First-principles data

1. RhRu₄FeTi₂B₂ (110) [P4/mbm], slab: large: DFT (r2SCAN) DFT-r2SCAN H₂O adsorption energy -1.23 eV, DFT-r2SCAN NH₃ adsorption energy -1.33 eV, H₂O adsorption energy minus NH₃ adsorption energy with the r2SCAN meta-GGA functional 0.101 eV